According to DD-r2SCAN, interstitial H next to interstitial H in 4H-SiC in P63mc (net spin 1 μB at charge -1 and 0 μB at charge -2) (remark: one charge is never the lowest (negative U); the pair isn't bound at some charges; the carrier changes its orbital on the way; such barriers missed their lab check, and real ones can be far lower) has a classical capture barrier from the configuration-coordinate curves (electron capture at charge -1) of 0.36 eV, a Marcus capture barrier (electron capture at charge -1) of 0.45 eV and a Marcus capture barrier (hole capture at charge -2) of 0.35 eV.